formation of NH2NH* and H* from N2H4* on the Rh(111) slab with Cp preadsorbed at a surface density of 1.9 nm⁻², cell cross-section 1.57 nm^2 / optB88-vdW//rev-vdW-DF2 (remark: not checked against measurements) / surface reaction energy ΔE, each adsorbate in its own cell -0.30 eV
SiH3CH3* → SiH2CH3* + H* on I-precovered, Si-terminated Mo3Si(110) (5.9 I/nm²), cell cross-section 1.35 nm^2 / optB88-vdW//rev-vdW-DF2 (remark: not checked against measurements) / surface reaction energy ΔE, each adsorbate in its own cell 0.50 eV
COOH* → COH* + O* on Ir(100) / RPBE//rev-vdW-DF2 (remark: not checked against measurements) / surface reaction energy ΔE, each adsorbate in its own cell 0.37 eV
SiH3CH3(ads) → CH3(ads) + SiH3(ads) on NbSi2(10-12) (Si termination, Br precoverage 6.5 nm⁻²), cell cross-section 1.53 nm^2 / r2SCAN+rVV10//rev-vdW-DF2 (remark: not checked against measurements; the surface itself rearranges; an adsorbed state may be short-lived) / surface reaction energy ΔE, each adsorbate in its own cell 0.26 eV
reaction Si(CH3)(N(CH3)2)* → N(CH3)2* + SiCH3* on W(110) / rev-vdW-DF2 (remark: not checked against measurements) / surface reaction energy ΔE, each adsorbate in its own cell -0.53 eV
H-covered InN(0001) surface, reaction SiH2Cl2(g) + H* → SiH2Cl* + HCl(g) (exchange with a surface group; the molecule's Cl atom bonds to the surface group's H atom, and the rest of the molecule stays on the surface) at a surface In atom, three-quarters of the surface atoms H-terminated, A = 1.30 nm² per cell / HSE06-D3(BJ)//r2SCAN+rVV10 (remark: not checked against measurements; other bonds change too) / reaction energy from separated reactants to separated products 0.31 eV / energy of the adsorbed products relative to the separated reactants, before desorption -0.52 eV / E_des of the gaseous product 0.83 eV
otherwise adsorbate-free GaN(10-10) surface, reaction H* + H* → H2(g) (recombinative desorption) at two bonded surface atoms (Sc-H and N-H), periodic surface cell, 1.32 nm² / r2SCAN+rVV10 (remark: not checked against measurements) / energy change of reaction, final state = separated products 0.83 eV / reaction energy, final state = products on the surface before desorption 0.55 eV / E_des of the gaseous product 0.28 eV
reaction Mo(C6H6)2* → Mo(cyclo[CCHCHCHCHCH])(C6H6)* + H* on Mo/Si-terminated tetragonal MoSi2(110) / RPBE//rev-vdW-DF2 (remark: this method puts whole depositions too far uphill) / surface reaction energy ΔE, each adsorbate in its own cell -1.15 eV
a-La2Si2O7, reaction La-O + HBr → La-Br + H-O of one molecule with one La-O bond, a single bond of length 2.41 Å selected for low TS energy, target La bound to 7 O, departing O bound to 1 Si plus 2 La at 97° and 121° from the bond / rev-vdW-DF2 on r2SCAN+rVV10 geometries (remark: the same calculation in r2SCAN+rVV10 missed its lab check on reaction energies; a learned potential made the glass; other bonds change too; the search is unsure in glasses with a metal; the molecule falls apart with no barrier; the attacked bond doesn't fully break) / net reaction energy E_rxn (reference: molecule in vacuum and empty glass matrix, negative values favorable) -1.21 eV
the reaction HCHO* → CH2* + O* on Al-terminated D023-ZrAl3(110) / r2SCAN+rVV10//rev-vdW-DF2 (remark: not checked against measurements) / surface reaction energy ΔE, each adsorbate in its own cell -2.15 eV
splitting of CHNC* into CH* + CN* on the mixed aluminum/ruthenium-terminated RuAl(110) surface / optB88-vdW//rev-vdW-DF2 (remark: not checked against measurements) / surface reaction energy ΔE, each adsorbate in its own cell -0.92 eV
surface reaction HI(ads) → H(ads) + I(ads) on tetragonal WSi2(112) (Si-terminated, O precoverage 14.5 nm⁻²), cell cross-section 1.24 nm^2 / rev-vdW-DF2 (remark: not checked against measurements; the surface itself rearranges; the layer rearranges into a lower form than its reference; the layer has a lower arrangement that the search missed; may include a further rebuilding of the surface) / surface reaction energy ΔE, each adsorbate in its own cell -0.75 eV
(101) surface of α-cristobalite SiO2 with 4.9 Q³ silanols per nm², reaction O-SiH2(NEt2)* + N2H4 → O-SiH2(NHNH2)* + HNEt2 (co-reactant's ligand exchange; following O-H* + SiH2(NEt2)2 → O-SiH2(NEt2)* + HNEt2; the grafted Si is bonded to one O of the surface), slab area 1.63 nm² per cell / r2SCAN+rVV10 (remark: not checked against measurements; the by-product is still bonded) / reaction energy ΔE_r before product desorption, referenced to the separated reactants -0.22 eV / desorption energy E_des of the gaseous product 0.31 eV
loss of cyclo[CCHCHCHCHCH] from adsorbed Mo(cyclo[CCHCHCHCHCH]), leaving adsorbed Mo and adsorbed cyclo[CCHCHCHCHCH], on molybdenum(321) covered beforehand with 7.2 C per nm², cell cross-section 1.11 nm^2 / optB88-vdW//rev-vdW-DF2 (remark: this method puts whole depositions too far uphill; the surface itself rearranges; the layer rearranges into a higher form than its reference, and a lower one may exist) / surface reaction energy ΔE, each adsorbate in its own cell 0.15 eV
Hf(NH3)Br2(ads) → Hf(NH2)Br2(ads) + H(ads) on HfN(100) with mixed Hf/N termination / optB88-vdW//rev-vdW-DF2 (remark: this method puts whole depositions too far uphill) / surface reaction energy ΔE, each adsorbate in its own cell -1.16 eV
otherwise adsorbate-free AlAs(110) surface, reaction In(CH3)2* → InCH3* + CH3* (decomposition of an adsorbed fragment; the group's CH3 moves to a surface Al atom that is three or more bonds from its site, and its In atom bonds to a surface As atom that is two bonds from its site) at two bonded surface atoms (Al-CH3 and As-In(CH3)2), periodic surface cell, 1.36 nm² / RPBE//r2SCAN+rVV10 (remark: not checked against measurements) / reaction energy 0.08 eV / ΔE_r (product at best site found) -0.37 eV
a-SiOCN (11 at.% H, Si40O40N18C10H14 supercell), reaction Si-N + H2S → Si-SH + H-N of one molecule with one Si-N bond, single representative site, d(Si–N) = 1.81 Å, attacked Si coordination: 2 O + 2 N, leaving N coordination: 3 Si, ∠Si–N–Si = 106° and 127° to the breaking bond / rev-vdW-DF2 on r2SCAN+rVV10 geometries (remark: the same calculation in r2SCAN+rVV10 missed its lab check on reaction energies; the glass is a bond-switching model) / net reaction energy E_rxn (reference: molecule in vacuum and empty glass matrix, negative values favorable) 1.27 eV
borophosphosilicate glass with three B and two P to 14 Si (modelled as Si28B6P4O75), reaction B-O + CH3OH → B-OCH3 + H-O of one molecule with one B-O bond, at one 1.36 Å bond picked as typical, with the attacked B bonded to 3 O, and the leaving O to 1 B and 1 Si at an angle of 139° to the bond / PBE0-D3(BJ) on r2SCAN+rVV10 geometries (remark: the same calculation in r2SCAN+rVV10 missed its lab check on reaction energies; the glass is a bond-switching model) / net reaction energy E_rxn (reference: molecule in vacuum and empty glass matrix, negative values favorable) 0.07 eV
4H-SiC(000-1) with a monolayer of F (one on each outermost C atom), etch step (*Si)3CF + HF(g) → (*Si)2CHF + *SiF (HF breaking the C-Si back bond), supercell cross-section 0.98 nm² / HSE06-D3(BJ)//r2SCAN+rVV10 (remark: not checked against measurements; on the hexagonally stacked one of this polytype's two terraces; other bonds change too) / E(product) − E(separated reactants) 2.61 eV
elementary step CC(O)CHC(CF2)O* → CC(O)CHC(CF)O* + F* on the Al/Cu-terminated η2-CuAl(001) surface, with cell axes ordered b < c < a / r2SCAN+rVV10//rev-vdW-DF2 (remark: not checked against measurements; the surface itself rearranges) / surface reaction energy ΔE, each adsorbate in its own cell -1.69 eV
a-TeO2, reaction Te-O + H2O → Te-OH + H-O of one molecule with one Te-O bond, lowest of all such bonds tested / r2SCAN+rVV10 (remark: this method missed its lab check on reaction energies; a learned potential made the glass; the attacked bond doesn't fully break) / net reaction energy E_rxn (reference: molecule in vacuum and empty glass matrix, negative values favorable) -0.68 eV
amorphous GeS2, reaction Ge-S + HBr → Ge-Br + H-S of one molecule with one Ge-S bond, at one 2.27 Å bond picked as typical, with the attacked Ge bonded to 4 S, and the leaving S to 2 Ge at an angle of 82° to the bond / r2SCAN+rVV10 (remark: this method missed its lab check on reaction energies; a learned potential made the glass) / net reaction energy E_rxn (reference: molecule in vacuum and empty glass matrix, negative values favorable) -0.19 eV
H-covered Ge(110), reaction Cl(g) + H* → HCl(g) (abstraction by a radical) at a surface Ge atom, 1.36 nm² cell / HSE06-D3(BJ)//r2SCAN+rVV10 with a ωB97M-V cluster correction (remark: not checked against measurements) / reaction energy from separated reactants to separated products -1.38 eV / energy of the adsorbed products relative to the separated reactants, before desorption -1.55 eV / E_des of the gaseous product 0.17 eV
a-GeO2, reaction Ge-O + NH3 → Ge-NH2 + H-O of one molecule with one Ge-O bond, site-averaged over 3 representative bonds / r2SCAN on r2SCAN+rVV10 geometries (remark: the same calculation in r2SCAN+rVV10 missed its lab check on reaction energies; a learned potential made the glass; at some sites the attacked bond doesn't fully break; at some sites it includes a lasting rearrangement of the glass) / net reaction energy E_rxn (reference: molecule in vacuum and empty glass matrix, negative values favorable) 0.29 eV